## the gas-phase ion-pair formation e⁻ + CrO2(NMe2)2 → CrO(NMe2)2⁺ + O⁻ + e⁻
r²SCAN-D4//ωB97X-D3(BJ) results
remark: not checked against measurements; the double hybrid and the other functionals disagree
0 K thermochemical threshold energy: 10.77 eV

## gas-phase dissociative electron attachment e⁻ + InCl2(iPr-amd) → InCl(iPr-amd)⁻ + Cl, iPr-amd: N,N'-diisopropylacetamidinato
ωB97M-V//ωB97X-D3(BJ) results
remark: not checked against measurements
0 K thermochemical threshold energy: 1.88 eV

## gas-phase dissociative electron attachment e⁻ + Cu(nacnac)(SMe2) → Cu(SMe2)⁻ (as loosely held pieces) + nacnac, nacnac: N,N'-dimethyl-2,4-pentanediiminato
B2GP-PLYP-D3(BJ)//ωB97X-D3(BJ) results
remark: not checked against measurements; a ground state's spin is unsure; spin-contaminated
0 K thermochemical threshold energy: 3.56 eV

## the gas-phase dissociative electron attachment e⁻ + GaMe(OtBu) → GaMe + OtBu⁻
CCSD(T)//ωB97X-D3(BJ) results
remark: not checked against measurements
0 K thermochemical threshold energy: 0.58 eV